crystal	symmetry	theory	screening parameter [Å⁻¹]
MoTe3O12	No. 2	a fit to the RPA's screening (on r2SCAN's bands)	1.39